Simulation summary

tetragonal CrN2Si (I-42d, tetragonal); r2SCAN+rVV10; calculated density: 4.33 g/cm^3; decomposition energy ΔEd (compound minus competing phases): 165 meV atom⁻¹; cohesive energy: 5.47 eV atom⁻¹
CsNbS3 (P63mc); r2SCAN+rVV10; calculated density: 3.87 g/cm^3; decomposition energy ΔEd (compound minus competing phases): 21 meV atom⁻¹; cohesive energy: 4.67 eV atom⁻¹
orthorhombic LiO4ScTi (Cmcm, orthorhombic); r2SCAN; calculated density: 3.38 g/cm^3; decomposition energy ΔEd (compound minus competing phases): 63 meV atom⁻¹; cohesive energy: 6.35 eV atom⁻¹
Na2ZnGeO4 (Pc); r2SCAN; calculated density: 3.89 g/cm^3; decomposition energy ΔEd (compound minus competing phases): -20 meV atom⁻¹; cohesive energy: 4.25 eV atom⁻¹
monoclinic indium niobate (P2/c, monoclinic); PBE; calculated density: 6.04 g/cm^3; decomposition energy ΔEd (compound minus competing phases): -20 meV atom⁻¹; cohesive energy: 5.86 eV atom⁻¹
hexagonal GdHSe (P-6m2, hexagonal); r2SCAN; calculated density: 7.63 g/cm^3; decomposition energy ΔEd (compound minus competing phases): -103 meV atom⁻¹; cohesive energy: 4.60 eV atom⁻¹
monoclinic Be2F5O2P (C2, monoclinic); PBE; calculated density: 1.13 g/cm^3; decomposition energy ΔEd (compound minus competing phases): 17 meV atom⁻¹; cohesive energy: 5.12 eV atom⁻¹
orthorhombic FeLiSe2 (Pna21, orthorhombic); r2SCAN; calculated density: 3.95 g/cm^3; cohesive energy: 3.62 eV atom⁻¹
rhombohedral F12Mg3Ni2 (R3, rhombohedral); r2SCAN+U; calculated density: 3.72 g/cm^3; decomposition energy ΔEd (compound minus competing phases): 31 meV atom⁻¹
orthorhombic AgCl6MoPd (P21212, orthorhombic); r2SCAN+U+rVV10; calculated density: 4.32 g/cm^3; decomposition energy ΔEd (compound minus competing phases): 59 meV atom⁻¹
tetragonal beryllium carbonate (P42/mbc, tetragonal); r2SCAN; calculated density: 2.23 g/cm^3; decomposition energy ΔEd (compound minus competing phases): 12 meV atom⁻¹; cohesive energy: 6.04 eV atom⁻¹
hexagonal Al3BNb5 (P63/mcm, hexagonal); r2SCAN; calculated density: 6.46 g/cm^3; decomposition energy ΔEd (compound minus competing phases): 15 meV atom⁻¹; cohesive energy: 5.93 eV atom⁻¹; Fermi-level density of states: 0.40 per eV per atom
hexagonal CsH3V (P63/mmc, hexagonal); r2SCAN+rVV10; calculated density: 3.60 g/cm^3; decomposition energy ΔEd (compound minus competing phases): -64 meV atom⁻¹; cohesive energy: 2.91 eV atom⁻¹
monoclinic lithium manganese silicate (Cc, monoclinic); r2SCAN+U; calculated density: 3.14 g/cm^3; decomposition energy ΔEd (compound minus competing phases): 40 meV atom⁻¹
monoclinic EuF5Ga (P21, monoclinic); r2SCAN+rVV10; calculated density: 6.14 g/cm^3; decomposition energy ΔEd (compound minus competing phases): 6 meV atom⁻¹; cohesive energy: 4.88 eV atom⁻¹
cubic AlCo3Fe4 (Im-3m, cubic); r2SCAN; calculated density: 7.52 g/cm^3; decomposition energy ΔEd (compound minus competing phases): 116 meV atom⁻¹; cohesive energy: 4.70 eV atom⁻¹; Fermi-level density of states: 0.82 per eV per atom